First-principles data

Boltzmann transport at a constant relaxation time (r2SCAN's bands fitted to HSE06's, with spin-orbit coupling) predicts that Sr2GeI2 (C2/m) (temperature: 600, bands: hse06, doping: 19) has a CRTA Seebeck coefficient α at 600 K for 10¹⁹ cm⁻³ electron doping of -345 uV/K, an electron conductivity effective mass at 600 K and a carrier concentration of 10¹⁹ cm⁻³ of 0.33 m₀, a Fermi surface complexity factor at an electron concentration of 10¹⁹ cm⁻³ and 600 K of 3.5, an n-type PF_max (600 K, τ = 10 fs) of 21.4 μW/(cm K²), a doping-optimised n-type power factor along the most favourable axis at 600 K for a 10 fs scattering time of 62.6 μW/(cm K²) and a peak σS² along the most favorable axis relative to σS² along the least favorable axis at equal n-type doping (600 K) of 454.0. a photodiode's simulation (drift-diffusion from r2SCAN and HSE06, with an input set by hand) predicts that orthorhombic lanthanum gallate (wavelength: 193, thickness: 2000, diameter: 80, bias: 5, gap: HSE06, bands: semilocal, shift: 0.55) (remark: with an input set by hand) has a PD bandwidth of 3.91 GHz, a photodiode quantum efficiency (QE) at 193 nm of 100 %, a bandwidth-efficiency product of 3.91 GHz and a saturation current density J_sat of 1070.1 A/cm². the Boltzmann equation for a metal (on r2SCAN's electron-phonon coupling, with PBEsol's spin-orbit correction) predicts that AcMg2Cd4 (#139) has an electron mean free path λ at 300 K (r2SCAN, with any SOC correction) of 8.3 nm, a resistivity due to phonon scattering at 300 K, calculated with the r2SCAN functional and any correction for spin-orbit interaction of 25.61 μΩ cm, a ρ(300 K) for 8 nm × 8 nm wire (r2SCAN, SOC-corrected where applicable) of 34.9 μΩ cm, a Drude transport lifetime τtr at T = 300 K of 10.0 fs, a resistivity along the most resistive direction divided by that along the least resistive (r²SCAN, any spin-orbit correction included) of 1.31 and a minimum over directions of the phonon-limited resistivity ρ at 300 K (r2SCAN, with SOC correction if any) of 21.52 μΩ cm. r²SCAN gives B-type dysprosium oxide a lattice contribution to the thermal conductivity along a at 300 K (Boltzmann transport, r2SCAN functional) of 3.71 W m-1 K-1, a r2SCAN lattice thermal conductivity κL in the b direction at 300 K from the phonon Boltzmann equation of 4.64 W m-1 K-1, a κL along c at 300 K (r2SCAN-BTE) of 3.39 W m-1 K-1, a thermal-conductivity-weighted median phonon mean free path at 300 K from r2SCAN BTE calculations of 30.9 nm, an isotope-pure κph at T = 300 K, averaged over directions (BTE, r2SCAN) of 3.92 W m-1 K-1 and a fractional four-phonon contribution to the inverse lifetime of heat-carrying phonons at 300 K from Boltzmann transport theory at the r2SCAN level of 11.3 %. HSE predicts that BeZn8As6 (#35) has a computed direct band gap of 0.61 eV. r2SCAN+rVV10 gives Cs2PtC18H18Cl6 (P-3m1) a density of 2.88 g/cc, an energy relative to the most stable decomposition products of 47 meV per atom and a crystal binding energy relative to isolated atoms of 4.76 eV/atom. r²SCAN gives Hf2Ru4SnGe (#166) a formation energy of -0.69 eV/atom. Measurements on CsReO4 (Pnma) find a formation enthalpy of -1076 kJ/mol, or -1.859 eV/atom (298 K). r2SCANh gives CsReO4 (I41/a) a formation energy of -2.01 eV/atom. r2SCAN, of the electrons alone, at long wavelengths predicts that Sr8Be2GeSi5B4O28 (#1) has an optical anisotropy Δn of 0.021 and an optical refractive index of 1.698. HSE gives ZnAlAsSe (#156) a computed direct band gap of 1.87 eV and a computed electronic band gap Eg with SOC included of 1.77 eV. In the lab, K3Bi (hexagonal, P63/mmc) shows a density of 2.98 g/cm³ (calculated (X-ray) density). r2SCAN+rVV10 predicts that cubic K3Bi (Fm-3m) has a density of 3.50 g/cc, an energy relative to the most stable decomposition products of -111 meV per atom and a crystal binding energy relative to isolated atoms of 1.84 eV/atom. r2SCAN, from the optical spectrum predicts that Ba4Rh6O19 (I23) (wavelength: 633, thickness: 10) has an intraband plasma frequency of 0.80 eV. HSE predicts that B4O3N2 (#11) has a computed E_gap of 6.26 eV. r2SCAN+rVV10 gives ordered Ge0.5Si0.5Te (#160) a computed direct band gap of 0.48 eV. r2SCAN+rVV10 predicts that RbPrSe4 (#140) has a K0 of 37 GPa. r²SCAN predicts that Li14Mg4Cd2ZnSi7Te28 (I-4) has a modulus of rigidity of 12 GPa and a modulus of elasticity in tension of 31 GPa. GGA-PBEsol gives Sc3ZnN (#221) a net spin moment of 0.00 Bohr magnetons per atom. r²SCAN gives a Li2IrSi3(21-30) slab (#194) a surface energy σ of 1.14 J/m^2. Boltzmann equation in the hybrid HSE06 gives KFePtO4 (#10) (temperature: 300) an average phonon broadening relative to mode frequency at 300 K from the BTE with the HSE06 hybrid functional of 2.51 % and an off-diagonal fraction κOD/κL at 300 K from phonon Boltzmann transport at the HSE06 level of 2.28 %. r²SCAN predicts that half-Heusler MgPtSb (F-43m) has a V/N of 20.8 Å³/atom. r²SCAN gives MnNi2Al3 (#123) (remark: the magnetic order is undecided) a net spin moment of 0.49 Bohr magnetons per atom. an index that was given by hand gives SiSeS (#122) (gap: HSE06, wavelength: 193, period: 100, width: 30, height: 150) (remark: with an index that was given by hand) a wire-grid PER at 193 nm of 51.8 dB, a wire-grid transmittance T at λ = 193 nm of 27 %, a n (film, λ = 193 nm) of 2.24 and an imaginary part of the film's refractive index at 193 nm of 1.19. r²SCAN predicts that MgTiTaN3 (#12) has a density of 8.17 g/cc, an energy relative to the most stable decomposition products of 70 meV per atom, a crystal binding energy relative to isolated atoms of 6.28 eV/atom and a total density of states (TDOS) at EF of 0.33 per eV per atom. r²SCAN gives Fe6Ge16Si3 (#166) a computed E_gap of 0.00 eV.